## α-cristobalite SiO2(101) with 4.9 single silanols per nm², Cl atom (bonded to Ta; Cl-Ta 2.25 Å) of intact adsorbed TaCl5, coverage 0.61 per nm²
r2SCAN on r2SCAN+rVV10 geometries results
Bader charge of Cl (ground state): -0.46 e
Bader charge of Cl (with the core hole, counting its charge): 0.14 e
adsorbate's gain of Bader electrons with the core hole (which overstates the charge transfer): 0.11

## clean α-Al₂O₃(0001) surface, Cl atom (bonded to Al of the surface) of reacted SiHCl3 (split into Cl2HSi (on Al and O) and Cl (on Al)), coverage = 0.73/nm2
r2SCAN on r2SCAN+rVV10 geometries results
remark: other products may be lower
Bader charge of Cl (ground state): -0.83 e
Bader charge of Cl (with the core hole, counting its charge): 0.02 e
adsorbate's gain of Bader electrons with the core hole (which overstates the charge transfer): 0.12

## bare Si(100) in the p(2×2) buckled-dimer reconstruction, Cl atom (bonded to Si of the surface; one of 2 alike) of reacted HfCl4 (split into Cl2Hf (on Si) and 2 × Cl (on Si)), coverage = 0.85/nm2
r2SCAN on r2SCAN+rVV10 geometries results
remark: other products may be lower
Bader charge of Cl (ground state): -0.76 e
Bader charge of Cl (with the core hole, counting its charge): -0.03 e
adsorbate's gain of Bader electrons with the core hole (which overstates the charge transfer): 0.19
range of the initial-state Cl 2p3/2 shifts over the like atoms (highest less lowest): 0.09 eV

## zinc telluride (ZnTe) (F4̄3m), Cl substituting for Te at an intrinsic stacking fault (ISF) on (111), charge state +1
r2SCAN results
Bader charge of Cl (on the site nearest the fault plane): -0.69 e
distance from Cl to its nearest atom (on the site nearest the fault plane): 2.591 Å
Bader charge of Cl (far from the fault): -0.69 e
distance from Cl to its nearest atom (far from the fault): 2.604 Å

## adsorbate-free Mo(110), Cl atom (bonded to 3 Mo of the surface; one of 2 alike) of reacted AlCl3 (split into AlCl (on Mo) and 2 × Cl (on Mo)), coverage = 0.89/nm2
r2SCAN on r2SCAN+rVV10 geometries results
remark: other products may be lower
Bader charge of Cl (ground state): -0.63 e
Bader charge of Cl (with the core hole, counting its charge): -0.12 e
adsorbate's gain of Bader electrons with the core hole (which overstates the charge transfer): 0.54

## hydroxylated monoclinic HfO2(-111), with 2.3 terminal OH and 2.3 bridging OH per nm², Cl atom (bonded to Zr, and to 2 Hf of the surface) of intact adsorbed ZrCl4, coverage 0.76 per nm²
r2SCAN on r2SCAN+rVV10 geometries results
remark: at best metastable, as a reacted form is lower; a bond of the surface opens
Bader charge of Cl (ground state): -0.70 e
Bader charge of Cl (with the core hole, counting its charge): 0.00 e
adsorbate's gain of Bader electrons with the core hole (which overstates the charge transfer): 0.21

## clean RuAl(110), Cl atom (in Cl3OW; bonded to W, and to Al and 2 Ru of the surface) of reacted WOCl4 (split into Cl3OW (on Al and Ru) and Cl (on Al and Ru)), coverage = 1.00/nm2
r2SCAN on r2SCAN+rVV10 geometries results
remark: other products may be lower
Bader charge of Cl (ground state): -0.64 e
Bader charge of Cl (with the core hole, counting its charge): -0.12 e
adsorbate's gain of Bader electrons with the core hole (which overstates the charge transfer): 0.60

## Ru(0001)-(1×1)-H with H in all fcc hollows, Cl atom (bonded to 3 Ru of the surface) of adsorbed atomic Cl, coverage = 0.99/nm2
r2SCAN on r2SCAN+rVV10 geometries results
Bader charge of Cl (ground state): -0.44 e
Bader charge of Cl (with the core hole, counting its charge): -0.01 e
adsorbate's gain of Bader electrons with the core hole (which overstates the charge transfer): 0.58

## hydroxylated monoclinic ZrO₂(1̄11) surface (4.5 bridging OH/nm²), Cl atom (bonded to Zr of the surface; accepting an H bond from O) of reacted Si(nPr)Cl3 (split into C3H7Cl2Si (on O and Zr) and Cl (on Zr)), coverage = 0.75/nm2
r2SCAN on r2SCAN+rVV10 geometries results
remark: other products may be lower
Bader charge of Cl (ground state): -0.73 e
Bader charge of Cl (with the core hole, counting its charge): 0.03 e
adsorbate's gain of Bader electrons with the core hole (which overstates the charge transfer): 0.20

## adsorbate-free Rh(111), Cl atom (bonded to Nb, and to 2 Rh of the surface; one of 2 alike) of intact adsorbed NbCl5, coverage = 1.01/nm2
r2SCAN on r2SCAN+rVV10 geometries results
remark: at best metastable, as a reacted form is lower
Bader charge of Cl (ground state): -0.48 e
Bader charge of Cl (with the core hole, counting its charge): -0.03 e
adsorbate's gain of Bader electrons with the core hole (which overstates the charge transfer): 0.69

## (0001) surface of β-Si₃N₄ with NH₂ and NH coverages of 6.0 and 6.0 nm⁻², Cl atom (in Cl2H2NZr; bonded to Zr; accepting an H bond from N; Cl-Zr 2.56 Å) of the adsorbed product of the step N-ZrCl3* + NH3 → N-ZrCl2(NH2)* + HCl (earlier: ZrCl4 binds at N-H and loses Cl as HCl), coverage = 0.67/nm2
r2SCAN on r2SCAN+rVV10 geometries results
remark: the product may have lower forms
Bader charge of Cl (ground state): -0.74 e
Bader charge of Cl (with the core hole, counting its charge): 0.03 e
adsorbate's gain of Bader electrons with the core hole (which overstates the charge transfer): 0.23